Calculated properties

With LDA, we obtain for tetragonal CHN [I4mm] (P = 6 GPa) a V/N of 8.3 A^3/atom.
Calculations on SrFeCoSi2 [I-4m2] (+1.5% biaxial strain in the (001) plane) with r2SCAN yield a minimum optical phonon frequency ω_min at the Γ point (imaginary modes negative) of 147.0 cm⁻¹.
With LDA, we obtain for L12 Ni3Pd [Pm-3m] a minimum optical phonon frequency ω_min at the Γ point (imaginary modes negative) of 173.5 cm⁻¹.
With r2SCAN-L, we obtain for ScNi2Si [P63/mmc] a V/N of 13.7 A^3/atom.
Calculations on GaAlMg3Se6 [R3m] (+1.5% uniaxial deformation along [1-100]) with rVV10 (remark: doubtful: the gap is so narrow that the bands may be crossed or inverted) yield a calculated band-gap energy of 0.03 eV.
With r2SCAN, we obtain for AgSbF6 [R-3] (remark: doubtful: it relaxed to a cell whose proportions differ from the given one's by over 8%) a heat of formation of -2.22 eV/atom.
Calculations on Cu8Ir [I4/mmm] with r2SCAN+rVV10 yield a V/N of 11.7 A^3/atom.
With vdW-DF-C09, we obtain for hcp Ni [P63/mmc] a minimum optical phonon frequency ω_min at the Γ point (imaginary modes negative) of 139.9 cm⁻¹.
Calculations on Ti4C3 [I4/mmm] with PBEsol yield a phonon-limited in-plane resistivity ρab at 300 K of 31.49 μΩ-cm, a ρph(300 K) along c of 26.45 μΩ-cm, an electron-phonon coupling strength λ of 0.292 and a 300 K electron mean free path of 8.320 nm.
With HSE06, we obtain for AuBa2N [R-3m] a calculated band-gap energy of 1.10 eV.
With r2SCAN, we obtain for MgCaSeS [Amm2] (uniaxial strain ∥ [010]: -3.6%, transverse dimensions constant) a strain energy of 8.631 meV per atom and a tension-positive uniaxial stress of -3.349 GPa.
With LDA, we obtain for TeAsI [P3m1] a compression modulus of 29 GPa.